HISS predicts that Rb2Pb3Te5 (space group C2/m) (on the lattice of Rb2Ge3Te5) has a calculated band gap of 0.54 eV.
DFT (LDA) predicts that Ir3CuAl4 intermetallic (space group I4/mmm) (I4/mmm ordered phase, 42% dissimilar pairs) has a calculated band gap of 0.00 eV.
OFR2 predicts that TaTiIr6 intermetallic (space group P-6m2) (remark: doubtful: it includes the strain energy of another functional's geometry) has a formation energy of -0.69 eV/atom.
PET-OMat-S (machine-learned potential) gives Ru2RhAl4 intermetallic (space group R-3m) a formation energy of -0.61 eV/atom.
LAK predicts that a 2D slab of B2NSb (biaxially strained in plane by +2.25%) has an ionization energy of 4.66 eV.
HISS gives the palladium gold telluride Pd2AuTe6 (space group P-31m) (P-31m ordered phase, 33% dissimilar pairs) a density of states within about 0.4 eV of the Fermi level of 0.431 states/eV per atom.
r2SCAN+D3(BJ) predicts that CO2 (space group R-3m) (P = 1 GPa) has a calculated band gap of 7.33 eV.
DFT (r2SCAN) predicts that CoIn2SiO6 (space group R3) (at the lattice parameters of CoIn2GeO6) has a largest spin moment on one atom of 2.685 μB.